Computed values

AlB2-type HfB2 [P6/mmm], Cr substituting for Hf, 12.5% Cr / DFT (r2SCAN) / DOS within ~0.4 eV of EF: 0.200 states/eV per atom
Cr2NiB2 [P4/mbm], C substituting for B, 1 in 16 / r²SCAN+rVV10 / DOS within ~0.4 eV of EF: 0.688 states/eV per atom
Ti₃TaN [Pm-3m] / optB86b-vdW / DOS within ~0.4 eV of EF: 0.684 states/eV per atom
Ni₂InSn [Pmm2] / BEEF-vdW / DOS within ~0.4 eV of EF: 0.510 states/eV per atom